We ran PBEsol on NiAs-type MgTe and found that its calculated VBM–CBM gap is 0.84 eV. Experiment gives MgTe (phase not stated) a band gap of 3.49 eV.
When Al6P5As [P-4m2] (at the lattice parameters of Ga6P5As) is calculated with B3PW91, the calculated lowest direct bandgap is 2.674 eV.
We ran vdW-DF2 on Mo3S5Se [R3] (remark: doubtful) and found that its hole effective mass (harmonic mean over directions) is 1.348 m₀.
We ran MS2 on MgZr2Zn [P4/mmm] and found that its DOS within ~0.2 eV of EF is 0.864 states/eV per atom.
We ran PBEsol on Lu2RuAgC [P4/mmm] and found that its compression modulus is 131 GPa.
We ran HSE06 on ordered BeSiP0.5As1.5 [C2] and found that its V/N is 18.3 Å^3/atom.
When ordered MgSe0.5Te0.5 [I-42d] (-1.2% isotropic strain within the (001) plane) is calculated with PBE0-1/3+SOC, the calculated lowest direct bandgap is 4.261 eV.
When W2MnRu [Fm-3m] is calculated with HSE06, the V/N is 14.7 Å^3/atom.
We ran PET-MAD-S 1.6 (machine-learned potential) on NbPt2 [Immm] (-0.8% isotropic strain within the (001) plane) (remark: without LO-TO splitting) and found that its ω_max(Γ) is 197 cm⁻¹.
When Zn2Al2S2Se3 [P-3m1] is calculated with HSE06+D3, the mass density is 4.222 g/cm3, the mean distance to the closest neighbouring atom is 2.354 angstrom, the length of lattice vector a is 3.760 angstrom, the unit cell dimension c is 15.61 angstrom and the mean distance between the zinc site and the 6 closest atoms is 2.585 angstrom.
When NaCaCdP [F-43m] is calculated with PET-OMAD-S (machine-learned potential), the lowest zone-center optical phonon frequency (negative if imaginary) is 85.50 cm⁻¹.
When MoAs [Cmcm] is calculated with HSE06, the DOS within ~0.2 eV of EF is 0.756 states/eV per atom and the mean magnitude of the group velocity on the Fermi surface is 4.602 10⁵ m/s.
We ran PBEsol on Y2RuAl [P4/mmm] and found that its compression modulus is 87 GPa.
When Sr2RhAl [R3m] is calculated with r2SCAN+D3(BJ)-ATM+SOC, the DOS within ~0.2 eV of EF is 0.636 states/eV per atom and the mean magnitude of the group velocity on the Fermi surface is 4.124 10⁵ m/s.
We ran LDA on TeSe3O12 [P2] (remark: doubtful: it includes the strain energy of another functional's geometry) and found that its mixing energy relative to TeO3 and SeO3 in the Pnna structure is 8.232 meV per atom.
We ran PBEsol on ordered Pb2CdSe1.5Te1.5 [Cm] and found that its lowest zone-center optical phonon frequency (negative if imaginary) is 29.88 cm⁻¹.
We ran PET-MAD-S 1.6 (machine-learned potential) on Ba2MgP2 [Cmc2_1] and found that its Voigt–Reuss–Hill shear modulus is 24.63 GPa, its E_Hill is 61.09 GPa, its ν_VRH is 0.240, its polycrystalline longitudinal sound velocity is 4.290 km s⁻¹, its speed of sound (shear waves, polycrystal) is 2.508 km s⁻¹ and its ΘD (elastic) is 264.7 K.
We ran BLYP on Cu4SnTe4 [I-42m] (remark: doubtful: it includes the strain energy of another functional's geometry) and found that its E_form is 0.02 eV per atom.
We ran r2SCAN+SOC on InGaNSb [Pmn2_1] and found that its E_form is 0.00 eV per atom.
We ran r2SCAN on TiHfNi [Fmmm] and found that its E_form is -0.27 eV per atom.
When Ge2MgSe2Te [Immm] is calculated with r2SCAN, the hole effective mass (harmonic mean over directions) is 0.110 m₀.
We ran r2SCAN on SrInGeH [P3m1] and found that its E_form is -0.50 eV per atom.
When Ti6FeRuRh4 [I4/mmm] is calculated with r2SCAN, the V/N is 14.4 Å^3/atom.
We ran r2SCAN on SrAgIn2Ge [I4mm] and found that its DOS within ~0.2 eV of EF is 0.216 states/eV per atom.